formula	symmetry	functional	remark	result
ordered CaZr$_{0.5}$Ti$_{0.5}$O$_{3}$	P4mm	rigid-ion Morse (force field)	doubtful: it relaxed to a cell whose proportions differ from the given one's by over 8%	lowest optical phonon at the zone centre (negative if imaginary) -36.30 cm⁻¹
LaLuGa$_{2}$O$_{6}$	P4/mmm	PBE	-	theoretical smallest direct gap 3.626 eV
ZrTi$_{2}$VSi$_{4}$	Pmm2	PBE	-	density of states within about 0.2 eV of the Fermi level 0.581 states/eV per atom
V$_{12}$AlSn$_{3}$	Pmmm	SCAN	doubtful	density of states within about 0.4 eV of the Fermi level 1.154 states/eV per atom